DFT results

Sr2AlRuO6 [R-3m]
functional: r2SCAN
ΘCW: -511 K

Sr2Ru3O10 [P-1]
functional: r2SCAN
ΘCW: -759 K